DFT results

Crystal  Symmetry  System  lab value  Method  Remark  Result
O₆PbSnTi₂  P4/mmm  -  -  SevenNet-0 (machine-learned potential)  -  volume 12.4 Å^3/atom
Cu₂O₄Sn  I4̄2m  -  -  SevenNet-l3i5 (machine-learned potential)  doubtful: it relaxed to a cell whose proportions differ from the given one's by over 8%  volume 13.4 Å^3/atom
AuPdSn₈  C222  -2% (001) biaxial strain  -  DFT-PBE  -  distance from tin to the furthest atom in its first coordination sphere 3.072 angstrom; (001) out-of-plane strain 1.575 %
4H-S₂Sn  -  +1.6% (0001) biaxial strain  -  PBE+D3(BJ)  -  volume 23.1 Å^3/atom
Si₈Ti₃Zr  C222  +1.5% (001) biaxial strain  -  RPBE  -  theoretical Eg 0.00 eV
H₂LiN  I4̄  -  -  PBE+D3(BJ)  -  lowest optical phonon frequency at Γ (imaginary shown as negative) 126.4 cm-1; average high-frequency dielectric constant 2.789; isotropically averaged refractive index n(λ → ∞) 1.670; linear birefringence (e-ray index minus o-ray index) 0.016
Co₂Fe₂MnO₈  C222₁  -  -  PBE+U  -  E_form -1.50 eV/atom
CO₄Si  P2₁  -  -  rSCAN  -  volume 10.5 Å^3/atom
BaCuO₂  Pmma  -  -  DFT-PBEsol  -  density of states N(E) averaged over approximately EF ± 0.2 eV 0.659 states/eV per atom; spin polarization ratio near the Fermi energy 23.05 %; highest spin moment of any atom 0.171 μB
Li2TaNbO6  R3  R3 order with 12% unlike pairs  -  MACE-MPA-0+D3(BJ) (machine-learned potential)  -  configurational energy relative to the ordered R3 structure containing 25% unlike pairs 132.3 meV atom⁻¹
Ge₃Si₅  P4̄3m  -0.75% uniaxial deformation along [110]  -  DFT-PBEsol  without LO-TO splitting  ω_max(Γ) 470 cm-1
AlIn₂N₄Y  Pm  -  -  DFT-PBEsol  -  mean bond length between the Y site and its 4 nearest neighbours 2.210 angstrom
MgO₄Zn₃  P3m1  +0.5% (0001) biaxial strain  -  DFT-PBE  -  unit-cell parameter a 3.309 angstrom; lattice constant c 10.47 angstrom; ρ 4.758 g cm⁻³; average nearest-neighbour interatomic distance 2.003 angstrom; shortest center-to-vertex distance in the Mg coordination polyhedron 1.990 angstrom; distance from magnesium to the furthest atom in its first coordination sphere 2.002 angstrom
VSe2  -  sheet  -  CHGNet 0.3.0 (machine-learned potential)  without LO-TO splitting  ω_max(Γ) 210 cm-1
Al₂Cu₂Se₃Te  C2  -  -  DFT-PBE  -  shortest center-to-vertex distance in the Al coordination polyhedron 2.436 angstrom; distance from aluminum to the furthest atom in its first coordination sphere 2.625 angstrom
AlAs₄B₄N  R3m  in the unit cell of B₄AlNP₄  -  DFT-PBEsol  doubtful  static dielectric constant κ 10.2
Pt2GeSi  P21/m  +3% biaxial strain in the (010) plane  -  PBEsol+SOC  -  theoretical Eg 0.00 eV
Si₄TiZr  Amm2  -  -  DFT-PBE  -  density of states N(E) averaged over approximately EF ± 0.2 eV 0.235 states/eV per atom
Mg₃O₄Zn  R3̄m  -  -  DFT-PBE  -  lowest optical phonon frequency at Γ (imaginary shown as negative) 113.8 cm-1
orthorhombic Bi2Se3  Pnma  -  Bi2Se3 (tetradymite type, R-3m): band gap 0.28 eV  HSE06@PBE  -  theoretical Eg 1.37 eV
CsCl-type BrCs  Pm3̄m  at p = 6 GPa  BrCs (CsCl type, Pm-3m) at ambient pressure: band gap 7.3 eV (mostly low-temperature values)  HSE06@PBE  -  theoretical smallest direct gap 5.644 eV
NaPS₃  C2/m  -  -  mBJ  doubtful  hole effective mass mh* harmonically averaged over directions 1.803 m0
B₂LaScTe₆  R3̄  -  -  DFT-r2SCAN  -  ρ 4.982 g cm⁻³; average nearest-neighbour interatomic distance 2.350 angstrom; unit-cell parameter a 7.068 angstrom; lattice constant c 22.44 angstrom; average distance from the Te site to its first coordination shell 2.164 angstrom
MnS₄Sr₂  I4/mmm  +1.2% (001) biaxial strain  -  WC  -  density of states N(E) averaged over approximately EF ± 0.2 eV 0.481 states/eV per atom; spin polarization ratio near the Fermi energy 31.70 %; highest spin moment of any atom 2.968 μB